DFT results

compound & symmetry & theory & remark & lowest optical phonon at the zone centre (negative if imaginary) [cm⁻¹] \\
\hline
luzonite-type In$_{0.75}$Ga$_{0.25}$As & P-43m & DFT-PBE & doubtful & 51.03 \\